Calculated properties

crystal & system & functional & remark & valence band maximum below the vacuum level [eV] \\
\hline
molybdenum oxide MoO$_{2}$ & isolated sheet & HSE06 & - & 7.3 \\
Bi$_{2}$As$_{2}$SeTe$_{2}$S$_{3}$ & isolated sheet, on the lattice of Bi2Sb2SeTe2S3 & PBE & doubtful & 5.7 \\
Ge$_{4}$Te$_{3}$S & isolated sheet, +1.6% biaxial strain in its plane & PBE0@PBE & - & 5.0 \\
Sb$_{2}$STe$_{2}$ & isolated sheet, -2.4% biaxial strain in its plane & PBE0@PBE & - & 5.7 \\